First-principles data

RhAl (Pm-3m), dissolved Ta, rich limits set by the pure elements or spontaneous vacancies, ignoring other compounds by optB86b-vdW on r2SCAN geometries (remark: the same calculation in r2SCAN missed its lab check; may not be converged with the cell's size; this route is in doubt) => equilibrium activation energy of diffusion by Al vacancies, from its most stable site (Rh-rich) 3.05 eV, equilibrium activation energy of diffusion by Al vacancies, from its most stable site (Al-rich) 4.89 eV
GaInO4Zn (P2/m), complex of a nitrogen dopant on an oxygen site and a zinc-on-gallium antisite defect, with its cations ordered, on the O site with 2 Ga + 2 Zn neighbours at a mean 1.99 Å, net spin 2 μB at charge +2 and 1 μB at charge +1, in a metastable form at charge +2 by HSE06 + one-dimensional multiphonon theory (remark: one charge is never the lowest (negative U); other routes probably dominate; such values missed their lab check badly, and real capture can be far faster) => direct multiphonon capture cross-section at 300 K (electron capture at charge +2) 2.8e-15 cm², direct multiphonon capture cross-section at 150 K (electron capture at charge +2) 3.5e-15 cm², direct multiphonon capture cross-section at 450 K (electron capture at charge +2) 2.4e-15 cm², direct multiphonon capture coefficient at 300 K (electron capture at charge +2) 6.5e-08 cm³/s, activation energy of the capture cross-section near 300 K (electron capture at charge +2) -0.01 eV, direct multiphonon capture cross-section at 300 K (hole capture at charge +1) 1.4e-19 cm²
diamond cubic Si, complex of a substitutional sulfur dopant and a substitutional sulfur dopant, charge +1, spin 1/2, about D3d symmetry, nucleus: Si with 1 S at 2.30 Å and 3 Si at 2.33 to 2.36 Å, with the most spin, mean of 6 alike by DD-PBE0 on HSE06 geometries (remark: probably depends on the cell's size; sensitive to the k-mesh) => net spin on the atom (in its Voronoi cell) 0.049 electrons
the reaction Si3H8* → SiH3SiH2* + SiH3* on Si-terminated tetragonal WSi2(112) precovered with 4.8 CH3 per nm², 1.24 nm² cell by harmonic transition-state theory on r2SCAN+rVV10//rev-vdW-DF2 (remark: the same calculation in rev-vdW-DF2 missed its lab check on clean surfaces' barriers; the layer rearranges into a higher form than its reference, and a lower one may exist; the barrier may be too high, as the path starts above the reactants' lowest state; DFT didn't follow the whole path) => log10 of the backward rate constant in s⁻¹ (300 °C, per site at unit coverages) 1.6
supported In_6 cluster on Mo(110) with a half-monolayer (2×1) adlayer of O in 3-fold hollows, lowest heaped or upright form by r2SCAN+rVV10 => shortest In-In distance within the cluster 3.09 Å, shortest distance to a surface O atom 2.33 Å, net Bader charge on the cluster 1.98 e, net Hirshfeld spin moment on the cluster 0.0 μB, adhesion energy against the free cluster frozen in this shape (positive if bound) 8.91 eV
CH3CHOH on CH2CHCH2/Ru(0001) at a precoverage of 2.9 CH2CHCH2/nm², 1.02 nm² cell by rev-vdW-DF2 (remark: this method missed its lab check on clean surfaces) => formation energy (against CH4(g), H2O(g) and H2(g)) 1.43 eV, change in adsorption energy from the clean surface (positive if weaker) 0.20 eV
bare Ag(111), ordered monolayer of the carboxylic acid C11H5F17O2 (R-COOH → RCOO* + ½ H2, R = 1H,1H,2H,2H-perfluorodecyl), 2.32 molecules per nm², 1 per cell by rev-vdW-DF2 (remark: this kind of calculation missed its lab check; such changes were mostly too negative) => change in work function on coating 0.60 eV
α-Al2O3, complex of a gallium dopant on an aluminum site and a native oxygen interstitial, charge -1, spin 1/2, about C1 symmetry, nucleus: Al with 6 O at 1.83 to 2.05 Å, 1.85 Å from the atom with the most spin by HSE (remark: this charge is never the stable one; the isotropic part lacks core polarization) => principal ²⁷Al hyperfine value (smallest in size) -11.6 MHz, principal ²⁷Al hyperfine value (middle in size) -13.6 MHz, principal ²⁷Al hyperfine value (largest in size) -14.2 MHz
gaseous MgCpH, name: (cyclopentadienyl)hydridomagnesium by G0W0@ωB97X-D3(BJ)//ωB97X-D3(BJ) (remark: not checked against measurements) => binding energy of occupied level 8 (counted from the highest, with levels of like energy grouped) 22.7 eV, binding energy of occupied level 9 (counted from the highest, with levels of like energy grouped) 27.2 eV
amorphous indium zinc oxide with an atomic In:Zn ratio of 1:1, In atom (bonded to 6 O; 3.67 Å from the defect) at an O vacancy (charge +2; the missing O was bonded to 2 In and 2 Zn; nearest metals Zn at 2.1 Å, In at 2.3 Å, Zn at 2.5 Å, In at 3.0 Å and In at 3.6 Å) by r²SCAN (remark: such values missed their lab check, which had only other elements; a learned potential made the glass; includes a lasting rearrangement of the glass) => quadrupole coupling C_Q of ¹¹⁵In -76 MHz, field-gradient asymmetry η 0.46
excess Pt atom in non-crystalline Si3N4, Fermi level at mid-gap by HSE06 on r2SCAN geometries (remark: not checked against measurements; a learned potential made the glass; the guest binds to a flaw of the glass in some cells) => most stable charge state 0.00 e
the reaction Ti(CH3)2Cp2(g) + 2 SiH3N(CH3)2(g) → TiSi2(s) + 2 CpH(g) + 2 CH3NCH2(g) + 1/2 C2H4(g) + 3 H2(g) + CH4(g) by CCSD(T) with measured sublimation enthalpies and rev-vdW-DF2's formation energy of the solid => reaction enthalpy at 298 K 2.33 eV
subsurface interstitial B under the W(100) surface, 1.2 B atoms/nm², most stable site 2.15 to 4.3 Å deep by BEEF-vdW on rescaled rev-vdW-DF2 geometries (remark: the same calculation in rev-vdW-DF2 missed its lab check on pure metals) => absorption energy (B taken from gaseous BH3 minus 3/2 H2, negative if exothermic) 0.90 eV, energy relative to B on the surface 3.20 eV
second transition state in the aqueous cleavage of the Si-C bond of Si(OH)3-CH2Si(OH)3 (a cluster model of SiC or SiCO) by HF, 3 further explicit waters, etchant at 1 mol/L, associative path; at this point: Si-C breaks and 3 H transfers by B3LYP-D4/C-PCM => Si-C distance (bond to the leaving group) 2.873 Å, magnitude of the imaginary frequency 218 cm-1
a-SiO2 with a low mass density, reaction Si-O + NH3 → Si-NH2 + H-O of one molecule with one Si-O bond, at one 1.63 Å bond picked as typical, with the attacked Si bonded to 4 O, and the leaving O to 2 Si at an angle of 127° to the bond by PBE0-D3(BJ) on r2SCAN+rVV10 geometries (remark: the glass is a bond-switching model) => calculated gap of the cell at Γ (before the molecule comes) 8.21 eV, calculated gap of the cell at Γ (with the molecule beside it, before it reacts) 7.79 eV, calculated gap of the cell at Γ (at the transition state) 7.19 eV, calculated gap of the cell at Γ (in the product) 7.50 eV
wurtzite GaN (P63mc), complex of a boron dopant on a gallium site and a lithium dopant on a gallium site, net spin 1 μB at charge +1 and 0 μB at charge 0, in a metastable form at charge 0 by DD-r2SCAN (remark: the same atoms are lower as another defect; from an extrapolated curve; such barriers missed their lab check, and real ones can be far lower) => classical capture barrier from the configuration-coordinate curves (hole capture at charge 0) 0.08 eV
NTa (P-6m2), isolated 1.3 nm thick (0001) slab, 9 atomic layers, both faces Ta-terminated, with 6.7 Cl atoms/nm² adsorbed in an ordered layer on the top face by r²SCAN (remark: a slightly lower magnetic state may exist) => density of states at the Fermi level (per atom of the conductor) 0.215 states/(eV atom)
argutite (GeO2), gold dopant on a germanium site, charge 0, spin 1/2, about C2h symmetry, nucleus: Ge with 6 O at 1.86 to 1.91 Å, 3.47 Å from the atom with the most spin, mean of 4 alike by HSE => quadrupole coupling eQVzz/h of ⁷³Ge 19.6 MHz, field-gradient asymmetry η 0.58, net spin on the atom (in its Voronoi cell) 0.001 electrons, net p spin on the atom (in its PAW sphere) 0.001 electrons
amorphous gallium zinc oxide with an atomic Ga:Zn ratio of 5:1, Zn atom (bonded to 5 O at 1.95 to 2.49 Å), defect-free, quenched sample 8 by r2SCAN with semicore states (remark: such values missed their lab check; a learned potential made the glass; the sign means little, as η is near 1) => quadrupole coupling C_Q of ⁶⁷Zn 17.8 MHz
monoclinic O2Zr (P21/c), complex of a niobium dopant on a zirconium site and a scandium dopant on a zirconium site, charge +1, spin 1/2, about C1 symmetry, nucleus: O with 3 Zr at 2.04 to 2.18 Å, 2.87 Å from the atom with the most spin by PBEsol on HSE06 geometries (remark: a lower, rearranged state exists) => isotropic ¹⁷O hyperfine coupling a -3.06 MHz, axial ¹⁷O hyperfine coupling b (A∥ = a + 2b) -8.55 MHz, quadrupole coupling eQVzz/h of ¹⁷O -1.03 MHz, net spin on the atom (in its Voronoi cell) 0.054 electrons
the reaction Ru(CO)2* → Ru(CO)* + CO* on Ru/Si-terminated CsCl-type RuSi(110) precovered with 8.2 SiCl per nm², 0.97 nm² cell by rev-vdW-DF2 (remark: this method puts whole depositions too far uphill; the surface itself rearranges; the layer rearranges into a higher form than its reference, and a lower one may exist; the layer rearranges into a lower form than its reference; the layer has a lower arrangement that the search missed; the search may have missed a lower arrangement of the layer; the layer is metastable) => reaction energy (each species adsorbed separately) -2.77 eV
amorphous In-Ga oxide (In:Ga = 1:2), In atom (neighbours O at 2.01, 2.13, 2.14, 2.18 and 2.53 Å; nearest metal Ga at 3.06 Å; 3.88 Å from the defect) at an O vacancy (charge +2; the missing O was bonded to 2 In and 2 Ga; nearest metals In at 2.0 Å, Ga at 2.3 Å, Ga at 2.4 Å, In at 2.5 Å and In at 3.5 Å) by r²SCAN (remark: not checked against measurements; a learned potential made the glass; without the cell's charged background, about 0.2 eV higher per unit of positive charge; with the core hole its sign may differ) => initial-state In 1s binding-energy shift (relative to its element's mean in the defect-free film) 0.29 eV, initial-state In 1s binding-energy shift (relative to the same atom without the defect) 0.32 eV
interstitial H near the Si3N4/Si(111) interface, 0.6 Å into the amorphous Si3N4 from interface 1, bonded to 1 N at charge +1, bonded to 1 Si at charge -1 by HISS (remark: one site in one model; shallow levels aren't counted; its depth differs with its charge) => stable charge across the gap of Si 1 e
Al(C2H5)3Cl adsorbed on the Al-terminated NiAl(100) surface by RPBE//rev-vdW-DF2 (remark: the same calculation in rev-vdW-DF2 missed its lab check) => formation energy (against Al(s), CH4(g), HCl(g) and H2(g)) 3.02 eV